Computed values

At the RPBE level, S diffusion along the Σ27 (115)[1-10] symmetric tilt grain boundary in fcc Cu (remark: the same calculation in r2SCAN missed its lab check) shows a relative stability of substitutional S (energy above the lowest-energy S state there) of 0.00 eV, an energy of the S–vacancy pair on the Cu lattice sites above the S ground-state configuration there of 0.36 eV and an energy of interstitial or interstitialcy S above the most favourable S configuration there of 0.32 eV.